Simulation summary

Q: What does LAK give for perovskite MgGeO3 (-0.5% biaxial strain in the (001) plane)?
A: The average electron effective mass is 0.40 mₑ.

Task: estimate the LAK result for PbF2 (space group Fm-3m) (-3% biaxial strain in the (111) plane).
Answer: strain-induced change in total energy 11.54 meV atom⁻¹ and mean biaxial stress (tension positive) -3.233 GPa

Task: estimate the SCAN result for ordered Ta0.5Nb0.5C (space group P-6m2) (+2.4% biaxial strain in the (11-20) plane).
Answer: density of states within about 0.2 eV of the Fermi energy 0.838 states/eV per atom and average Fermi velocity 3.378 10⁵ m/s

Q: What does vdW-DF give for a sheet of NbWSe4?
A: The density of states within about 0.2 eV of the Fermi energy is 0.558 states/eV per atom.

Task: estimate the DFT-PBE result for ordered Li9Sn2.5Si1.5 (space group P3m1).
Answer: density of states within about 0.4 eV of the Fermi energy 0.221 states/eV per atom

Task: estimate the PBE+D3(BJ) result for Mo4S7Se (space group P3m1).
Answer: formation enthalpy -0.97 eV per atom

Task: estimate the rigid-ion Morse (force field) result for GeSiO4 (space group I-4) (-1% uniaxial strain along [100]) (remark: doubtful).
Answer: strain-induced change in total energy 0.669 meV atom⁻¹ and σ_uniaxial (tensile > 0) -1.127 GPa

Q: What does DFT-PBEsol give for MnCo2NiAl4 (space group Cmmm) (Cmmm order with 43% unlike pairs)?
A: The magnetic moment per atom is 0.09 μB/atom.

Task: estimate the PET-OMat-S (machine-learned potential) result for Li2AgPb (space group F-43m).
Answer: formation enthalpy -0.29 eV per atom

Q: What does rev-vdW-DF2 give for SnGe3Te4 (space group Pm) (-2% biaxial strain in the (001) plane)?
A: The maximum distance from Sn to its first-shell neighbors is 3.217 Å and the relative change in the (001) interplanar spacing is 0.480 %.

Q: What does PET-OMat-S (machine-learned potential) give for MnCoGe (space group P63/mmc) (-1% biaxial strain in the (0001) plane)?
A: The strain-induced change in total energy is 2.846 meV atom⁻¹ and the mean biaxial stress (tension positive) is -3.774 GPa.

Q: What does PBE+D3 give for rock-salt LuSe (space group Fm-3m)?
A: The density of states within about 0.2 eV of the Fermi energy is 0.469 states/eV per atom and the average Fermi velocity is 8.705 10⁵ m/s.

Q: What does rVV10 give for hexagonal MoTe2 (+1.2% uniaxial strain along [1-100])?
A: The lowest zone-centre optic mode frequency (negative when imaginary) is 22.52 cm⁻¹.

Task: estimate the DFT-PBEsol result for Li8SrCaB4O12 (space group P2/m).
Answer: average electron effective mass 0.60 mₑ

Task: estimate the B3LYP result for TiFeI6 (space group R3).
Answer: magnetic moment per atom 0.50 μB/atom

Task: estimate the DFT-PBE result for NiAgIn (space group P3m1) (-2% uniaxial strain along [1-100]).
Answer: density of states within about 0.2 eV of the Fermi energy 0.491 states/eV per atom